Hf₂Ga₃ in I4/mmm, No. 139
functional: r2SCAN
density: 10.59 g cm⁻³
energy relative to competing phases: 261 meV/atom
E_coh: 4.58 eV per atom
density of states at the Fermi energy: 0.67 per eV per atom

cubic spinel zinc germanate
functional: r2SCAN
density: 6.15 g cm⁻³
energy relative to competing phases: 44 meV/atom
E_coh: 4.31 eV per atom
experiment: Zn2GeO4 (R-3): density 4.823 g/cm³

alpha-Hf2O(PO4)2 in C2/m, wavelength: 248, thickness: 2000, diameter: 80, bias: 5, gap: HSE06, bands: semilocal, hole mobility: 1
functional: a photodiode's simulation (drift-diffusion from r2SCAN and HSE06, with an input set by hand)
remark: with an input set by hand
quantum efficiency η at λ = 248 nm: 0.00 %
η × f_3dB: 0.00 GHz

KSi in I41/acd
functional: perturbation theory (r2SCAN)
ε_inf specified in the AMSET settings: 6.2

Fe6Ga in R-3m
functional: r2SCAN+rVV10
modulus of elasticity in shear: 75 GPa
Young modulus: 196 GPa

Sm₆NpO₁₂ in R-3, No. 148
functional: r2SCAN
remark: 4f moments left out; the magnetic order is undecided
total magnetic moment per atom: 0.05 μ_B/atom

β-yttrium disilicate
functional: PBE0, of the electrons alone, at long wavelengths
double refraction: 0.055
refractive index n: 1.713
experiment: Y2Si2O7 (phase not stated): refractive index 1.744 (at 589 nm, greatest principal value)

strontium zirconium selenide (SrZrSe₃) in Pnma, No. 62
functional: HSE06+D3
E_f: -1.89 eV per atom

Li₇V₅O₁₂ in C2/m, No. 12
functional: r2SCAN+U
E_f: -2.47 eV per atom

half-Heusler ScRhTe
functional: a photodiode's simulation (drift-diffusion, with HSE06's gap and carriers and r2SCAN+rVV10's spectrum)
photodiode f_3dB: 18.18 GHz
η × f_3dB: 18.17 GHz
saturation current density J_sat: 1509.5 A/cm²
quantum efficiency η at λ = 850 nm: 100 %

Sb₄TeSe₂ in R-3m, No. 166, (10-11) surface
functional: r2SCAN+D4
vacuum work function: 4.64 eV

Ba₂Ta₂O₇ in Cmcm, No. 63
functional: r2SCANh
total magnetic moment per atom: 0.00 μ_B/atom

SbO₂F in Cc, No. 9
functional: r2SCAN
density: 5.72 g cm⁻³
energy relative to competing phases: 24 meV/atom
E_coh: 3.98 eV per atom

Cu₂CdSiS₄ in Pmn2₁, No. 31, temperature: 300, bands: hse06, carriers: holes, doping: 19
functional: strained cells' stresses (r2SCAN)
longitudinal elastic constant supplied to AMSET: 121 GPa

CaAu₆Bi₂ in P3m1, No. 156
functional: r2SCAN
average volume per atom: 21.4 A^3/atom

SrMg2As2 in P-3m1, gap: G0W0, wavelength: 532, height: 106
functional: r2SCAN with the gap of G0W0 from r2SCAN, with independent particles
n_max at 532 nm: 3.06